| Formula | System | Functional | Remark | Stable charge state at the VBM of amorphous HfO₂ [e] | Defect charge state with the Fermi level at the conduction band edge of amorphous HfO₂ [e] |
|---|---|---|---|---|---|
| interstitial H near the interface of amorphous HfO2 on amorphous Al2O3 | 1.9 Å into the amorphous Al2O3 from interface 1, bonded to 1 O at charge +1, bonded to 2 Al at charge -1 | HISS | one site in one model; shallow levels aren't counted | 1 | -1 |